## thermal ALD of ZrSi2 on Si-terminated ZrSi2(021) (axes c < a < b) from Zr(CH3O)(MeCp)2(CH3), then SiH4, then H2, doses: 10 Pa for 2 s then 100 Pa for 10 s then 100 Pa for 10 s, with 5 s purges
a mean-field microkinetic model on optB88-vdW//rev-vdW-DF2 (worse than guessing on published processes) results
remark: this model missed its lab check; the model has no sink for the precursor's carbon, so any that stays limits growth; saturation is unsure, as dense layers rebuild the surface; no growth of ZrSi2, with solid SiC favoured; that may be false, as this functional puts deposition too far uphill
net Si GPC at 100 °C: 0.00 atoms/nm²
net Zr GPC at 100 °C: 0.00 atoms/nm²
net Si GPC at 200 °C: 0.00 atoms/nm²
net Zr GPC at 200 °C: 0.00 atoms/nm²
net Si GPC at 300 °C: 0.00 atoms/nm²
net Zr GPC at 300 °C: 0.00 atoms/nm²

## thermal ALD of Ti5Si3 on Si/Ti-terminated Ti5Si3(0001) from TiF4, then SiH3CH3, doses: 10 Pa for 2 s then 100 Pa for 10 s, with 5 s purges
a mean-field microkinetic model on rev-vdW-DF2 (worse than guessing on published processes) results
remark: this model missed its lab check; saturation is unsure, as dense layers rebuild the surface; no growth of Ti5Si3, with solid TiC favoured; that may be false, as this functional puts deposition too far uphill; not yet steady
net Si GPC at 200 °C: 0.00 atoms/nm²
net Ti GPC at 200 °C: 0.00 atoms/nm²